gaseous Mo(allyl)(CO), name: (allyl)(carbonyl)molybdenum by ωB97M-V//ωB97X-D3(BJ) (remark: a ground state's spin is unsure) -> Mo 4d component of the MO emptied upon vertical ionization 72 %, O 2p component of the MO emptied upon vertical ionization 14 %, C 2p component of the MO emptied upon vertical ionization 11 %, RMS radius of the orbital vacated by vertical ionization 1.6 Å
gas-phase dissociative electron attachment e⁻ + Se(NMe2)2 → Se(NMe2) + NMe2⁻ by B2GP-PLYP-D3(BJ)//ωB97X-D3(BJ) (remark: not checked against measurements) -> thermochemical threshold Eth(0 K) 1.31 eV
a-SiO2 slab with 4.1 surface OH per nm², reaction Ru(tmm)(CO)3 → Ru(tmm)(CO)2* + CO (Ru(tmm)(CO)3 = tricarbonyl(trimethylenemethane)ruthenium) at a full inhibitor layer of tris(dimethylamino)(methyl)silane (bound by SiMe(NMe2)3 + H* → SiC5H15N2* + C2H7N; 1.4 per nm²), 1.45 nm² supercell by optB88-vdW//r2SCAN+rVV10 (remark: not checked against measurements; one patch of a glass that a learned potential made; the slab has a lower form) -> apparent barrier (transition state vs. separated reactants) 0.99 eV, surface reaction barrier starting from the adsorbed state 1.83 eV, TS energy on the inhibited surface relative to that on the uninhibited surface, each at its best site 0.28 eV, ΔE_rxn (separated reactants → adsorbed products) 0.94 eV, reaction energy including product desorption, relative to the separated reactants 0.75 eV
beta-silicon nitride [P6_3/m, No. 176], oxygen at the nitrogen position, 3-fold Si-coordinated N site, mean distance 1.73 Å, total magnetic moment 1 μB for q = 0 and 0 μB for q = -1 by r2SCAN (remark: one charge is never the lowest (negative U); such energies were too low in their lab check) -> classical (Franck-Condon) emission energy for radiative electron capture at charge 0 0.56 eV, vertical optical transition energy for electron ionization at q = -1 3.00 eV, classical (Franck-Condon) emission energy for radiative hole capture at charge -1 1.99 eV, vertical photoionisation energy for hole release from charge state 0 4.43 eV
gaseous CuCl2⁺, singlet, rearranged, cation of: copper dichloride by ωB97X-D3(BJ) -> Hirshfeld charge on Cu 0.66 e, Hirshfeld atomic charge of each Cl 0.17 e
the asymmetric 101° grain boundary (-1 -2 0)/(0 2 1) in C49 ZrSi2 by PBEsol + Landauer transport (remark: the same calculation in r2SCAN missed its lab check on pure metals' clean boundaries; a form of nearly equal energy has another resistance; may not be converged) -> areal resistance 5.78 fΩ m², average probability that an electron coming from the (-1 -2 0) grain is reflected 63.7 %, average probability that an electron coming from the (0 2 1) grain is reflected 68.4 %, Landauer conductance per unit area 0.1144 ×10¹⁵ S/m²
gas-phase reaction PMe2Et → PMe2 + Et by PBE0-D3(BJ) -> R(P-C_LG) in the reactant, LG = leaving group 1.847 Å, total Wiberg-Mayer bond order to the dissociating ligand 0.96, relaxed force constant of the bond that breaks 279 N/m, q_Bader(leaving ligand) in the reactant -0.50 e, De (frozen fragment geometries) 337 kJ mol⁻¹
gas-phase dissociation Sn(OH)(dmamp) → Sn(dmamp) + OH, dmamp: 1-dimethylamino-2-methyl-2-propoxo by r2SCAN-D4//ωB97X-D3(BJ) (remark: not checked against measurements) -> bond cleavage energy at 0 K 4.09 eV
amorphous InGaO_x (In/Ga = 3/1), O atom (bonded to 4 In; 2.78 Å from the defect) at an O vacancy (charge +2; the missing O was bonded to 2 In and 1 Ga; nearest metals In at 2.4 Å, In at 2.5 Å, Ga at 3.0 Å, In at 3.2 Å and Ga at 3.4 Å) by r2SCAN (remark: not checked against measurements; a learned potential made the glass; without the cell's charged background, about 0.2 eV higher per unit of positive charge; with the core hole its sign may differ) -> ΔEB(O 1s, initial state) with respect to the pristine-film O average 0.39 eV, initial-state O 1s core-level binding energy shift relative to the same atom in the defect-free structure 0.26 eV
ZrN (zirconium nitride) [Fm-3m, No. 225], Mo solute, chemical potentials bounded by the elemental phases or spontaneous vacancy formation, competing compounds not considered by r2SCAN (remark: this method missed its lab check) -> equilibrium activation energy Q for diffusion via Zr vacancies in the Zr-rich limit, measured from its lowest-energy site 6.00 eV, activation energy for Zr-vacancy-mediated diffusion at equilibrium under N-rich conditions, referenced to the most stable site 3.78 eV
a Mo vacancy near the interface of h-BN on monolayer MoS2, 3.1 Å into the monolayer MoS2 from interface 2, at a site bonded to 6 S, Fermi level at the VBM of monolayer MoS2, against bcc Mo by HISS (remark: one site in one model; not converged with the cell's size; a hybrid's energy for a metal is a doubtful reference; not checked against measurements) -> E_f (q = -2) 10.54 eV
CH2NH* → CH2N* + H* on Mo(321) by r2SCAN+rVV10//rev-vdW-DF2 (remark: not checked against measurements) -> reaction energy E_rxn, non-interacting separate adsorbates -0.93 eV
silicon-I, tantalum at an interstitial site, charge 0, spin 1/2, about C3v symmetry, nucleus: Si with 4 Si at 2.32 to 2.35 Å, 4.84 Å from the atom with the most spin by HSE06 (remark: sensitive to the k-mesh; the isotropic part lacks core polarization) -> ²⁹Si principal hyperfine coupling constant (smallest in magnitude) -51.0 MHz, ²⁹Si principal hyperfine coupling constant (intermediate in magnitude) -51.0 MHz, largest-magnitude principal component of A(²⁹Si) -64.4 MHz
the gas-phase dissociative ionization e⁻ + GeCl2Br → GeClBr⁺ + Cl + 2 e⁻ by ωB97M-V//ωB97X-D3(BJ) (remark: not checked against measurements) -> thermochemical threshold Eth(0 K) 11.81 eV
parallel-stacked BN bilayer with the top-layer anions directly above the bottom-layer cations, biaxial strain of -1%, stacking sequence read from the bottom up, capital letters denote anions by LDA (remark: not checked against measurements) -> Ev vs. top-surface vacuum level -5.950 eV, EC − E_vac,top -1.566 eV
gaseous Ru(EtCp)2, name: bis(ethylcyclopentadienyl)ruthenium by binary-encounter-Bethe (BEB) theory on Hartree-Fock orbitals with an ωB97M-V threshold (remark: not checked against measurements; Hartree-Fock's electronic state may differ from DFT's) -> peak total electron-impact ionisation cross-section 37.7 Å², electron energy at the ionization cross section maximum 74 eV